Computed values

Formula	Space group	System	Theory	Remark	Result
IrRhCo<sub>2</sub>	Cm	ε = +2% along [010], all other strain components zero	PBEsol	-	mean nearest-neighbor separation 2.537 angstrom; distance from rhodium to the closest atom in its first coordination shell 2.542 angstrom; longest Rh bond length in the first coordination shell 2.675 angstrom
TiCoNiSi3	R3m	+2% biaxial strain in the (0001) plane, other dimensions held	PBE	-	mean nearest-neighbor separation 2.370 angstrom; distance from nickel to the closest atom in its first coordination shell 2.411 angstrom; longest Ni bond length in the first coordination shell 2.546 angstrom
CrMoN<sub>2</sub>	P-3m1	+1% (10-10) biaxial strain, out-of-plane dimension fixed	PBE	doubtful	mean nearest-neighbor separation 2.087 angstrom; distance from nitrogen to the closest atom in its first coordination shell 2.056 angstrom; longest N bond length in the first coordination shell 2.184 angstrom
Mg<sub>2</sub>GeSe<sub>6</sub>S	-	freestanding sheet	PBE	-	mean nearest-neighbor separation 2.456 angstrom; vertical distance between the top and bottom atoms 3.678 angstrom; lattice constant a 6.834 angstrom; mean bond length between the Ge site and its 4 nearest neighbours 2.360 angstrom
TaNbMoP3	P3m1	+2% biaxial strain in the (0001) plane, other dimensions held	PBEsol	-	mean nearest-neighbor separation 2.511 angstrom; distance from tantalum to the closest atom in its first coordination shell 2.538 angstrom; longest Ta bond length in the first coordination shell 2.543 angstrom
bismuth telluride	-	freestanding sheet, under an in-plane biaxial strain of -1%	PBEsol	-	mean nearest-neighbor separation 3.068 angstrom; vertical distance between the top and bottom atoms 7.586 angstrom; distance from bismuth to the closest atom in its first coordination shell 3.030 angstrom; longest Bi bond length in the first coordination shell 3.217 angstrom
Bi<sub>3</sub>GaTe<sub>6</sub>	-	freestanding sheet	PBEsol	-	mean nearest-neighbor separation 2.931 angstrom; vertical distance between the top and bottom atoms 7.566 angstrom; lattice constant a 4.224 angstrom; length of lattice vector b 7.422 angstrom; mean bond length between the Ga site and its 6 nearest neighbours 2.956 angstrom
ScSb3Se2Te4	-	sheet, +4.8% uniaxial strain in its plane, at right angles to a shortest lattice vector, other dimensions held	PBE	-	mean nearest-neighbor separation 2.831 angstrom; vertical distance between the top and bottom atoms 6.908 angstrom; distance from tellurium to the closest atom in its first coordination shell 2.866 angstrom; longest Te bond length in the first coordination shell 3.276 angstrom
HfSi<sub>5</sub>C<sub>4</sub>Ge<sub>2</sub>	Pmm2	+1.6% (100) biaxial strain, out-of-plane dimension fixed	PBE	-	mean nearest-neighbor separation 2.080 angstrom; distance from germanium to the closest atom in its first coordination shell 2.328 angstrom; longest Ge bond length in the first coordination shell 2.441 angstrom
PtCo<sub>2</sub>Ni	P3m1	ε = -2.4% along [1-100], all other strain components zero	PBEsol	-	mean nearest-neighbor separation 2.434 angstrom; distance from nickel to the closest atom in its first coordination shell 2.417 angstrom; longest Ni bond length in the first coordination shell 2.647 angstrom
yttrium orthoaluminate	Imma	ε = +1.5% along [001], all other strain components zero	PBEsol	-	mean nearest-neighbor separation 1.969 angstrom; distance from yttrium to the closest atom in its first coordination shell 2.240 angstrom; longest Y bond length in the first coordination shell 2.333 angstrom
Ga<sub>3</sub>PAs<sub>2</sub>	Cm	ε = +2.4% along [001], all other strain components zero	PBE	-	mean nearest-neighbor separation 2.447 angstrom; distance from gallium to the closest atom in its first coordination shell 2.409 angstrom; longest Ga bond length in the first coordination shell 2.525 angstrom
Mo2CoNiP2	P-62m	+1% biaxial strain in the (0001) plane, other dimensions held	PBE	-	mean nearest-neighbor separation 2.301 angstrom; distance from phosphorus to the closest atom in its first coordination shell 2.209 angstrom; longest P bond length in the first coordination shell 2.443 angstrom
platinum disulfide	-	freestanding sheet	PBE	-	mean nearest-neighbor separation 2.400 angstrom; vertical distance between the top and bottom atoms 2.456 angstrom; lattice constant a 3.571 angstrom; mean bond length between the S site and its 3 nearest neighbours 2.400 angstrom
Na<sub>8</sub>IrPtO<sub>8</sub>	P4/m	ε = +3.6% along [110], all other strain components zero	PBEsol	-	mean nearest-neighbor separation 2.098 angstrom; distance from platinum to the closest atom in its first coordination shell 1.966 angstrom; longest Pt bond length in the first coordination shell 1.970 angstrom
24R-silicon carbide	R3m	ε = +1.5% along [11-20], all other strain components zero	PBE	-	mean nearest-neighbor separation 1.900 angstrom; distance from carbon to the closest atom in its first coordination shell 1.899 angstrom; longest C bond length in the first coordination shell 1.911 angstrom
Ti<sub>4</sub>CN<sub>3</sub>	Pmmm	-3% (010) biaxial strain, out-of-plane dimension fixed	LDA	-	mean nearest-neighbor separation 2.037 angstrom; distance from carbon to the closest atom in its first coordination shell 2.036 angstrom; longest C bond length in the first coordination shell 2.093 angstrom
PbZrCO	P3m1	on the lattice of PbGeCO	rev-vdW-DF2	-	mean nearest-neighbor separation 2.123 angstrom; mean bond length between the Zr site and its 4 nearest neighbours 2.079 angstrom
LaCeCu<sub>2</sub>Sn<sub>2</sub>	P-3m1	+3% (11-20) biaxial strain, out-of-plane dimension fixed	PBE	-	mean nearest-neighbor separation 2.902 angstrom; distance from lanthanum to the closest atom in its first coordination shell 3.431 angstrom; longest La bond length in the first coordination shell 3.539 angstrom
HfO2	P42/mnm	on the lattice of VO2	PBE	-	mean nearest-neighbor separation 1.919 angstrom; mean bond length between the Hf site and its 6 nearest neighbours 1.933 angstrom
InGaSe2	-	sheet, +1% uniaxial strain along a shortest lattice vector	PBEsol	-	mean nearest-neighbor separation 2.553 angstrom; vertical distance between the top and bottom atoms 5.080 angstrom; distance from gallium to the closest atom in its first coordination shell 2.498 angstrom; longest Ga bond length in the first coordination shell 2.607 angstrom; in-plane strain perpendicular to the loading direction -0.256 %
hafnium diselenide	-	freestanding sheet, +0.8% in-plane uniaxial strain perpendicular to the shortest lattice vector	LDA	-	mean nearest-neighbor separation 2.636 angstrom; vertical distance between the top and bottom atoms 3.110 angstrom; distance from selenium to the closest atom in its first coordination shell 2.636 angstrom; longest Se bond length in the first coordination shell 2.642 angstrom; in-plane strain perpendicular to the loading direction -0.152 %
TiTa	Cmmm	+1% (010) biaxial strain, out-of-plane dimension fixed	PBE	-	mean nearest-neighbor separation 2.852 angstrom; distance from titanium to the closest atom in its first coordination shell 2.852 angstrom; longest Ti bond length in the first coordination shell 2.869 angstrom
HfZrSi<sub>2</sub>	Pmc2<sub>1</sub>	+3.6% [001]/[010] shear strain	PBE	-	mean nearest-neighbor separation 2.593 angstrom; distance from zirconium to the closest atom in its first coordination shell 2.707 angstrom; longest Zr bond length in the first coordination shell 2.963 angstrom